First-principles data

1. AgCdAl₈ in R3m, no. 160: linear response in r2SCAN electron-phonon coupling strength 0.36
2. Nb₂Se₉ in P1̄, no. 2: r2SCAN+rVV10, an upper bound stabilisation energy of the polar phase relative to the non-polar reference 0.0 meV atom⁻¹, polarisation switching energy barrier Eb 0.0 meV atom⁻¹
3. Sr₂HgN in P3̄m1, no. 164: r2SCAN+rVV10 E_f -0.67 eV per atom
4. NiCuSn2 in P63/mmc: r2SCAN meta-GGA bulk resistivity at room temperature 8.3 uOhm cm